Calculated properties

When an O vacancy with added 2 F near the interface of amorphous Al2O3 on amorphous InGaZn4O7 (0.2 Å into the amorphous Al2O3 from interface 1) is calculated with HISS (remark: one site in one model; a nearby site is lower; a lower state of another sort isn't counted; a lower structure may be missing; not checked against measurements), the energy released on binding 2 free F atoms at constant charge +2 is 6.02 eV, the energy required to remove 2 F as free atoms, with EF at the VBM of amorphous InGaZn4O7 is 6.02 eV and the binding energy against dissociation into 2 free F atoms (positive = bound), at EF = EV + Eg/2 of amorphous InGaZn4O7 is 7.23 eV.

We ran HSE on O-deficient site (V_O) with 2 F added, close to the a-SiO2/a-InGaZnO4 interface (1.2 Å into the amorphous InGaZnO4 from interface 2) (remark: one site in one model; includes a wider rearrangement of the stack; a lower structure may be missing; not checked against measurements) and found that its energy required to remove 2 F as free atoms, with EF at the VBM of amorphous InGaZnO4 is 4.51 eV and its binding energy against dissociation into 2 free F atoms (positive = bound), at EF = EV + Eg/2 of amorphous InGaZnO4 is 7.13 eV.

When O-deficient site (V_O) with 2 F added, close to the a-Al2O3/a-InGaZnO4 interface (2.0 Å into the amorphous Al2O3 from interface 1) is calculated with HISS (remark: one site in one model; not checked against measurements), the energy released on binding 2 free F atoms at constant charge 0 is 10.70 eV.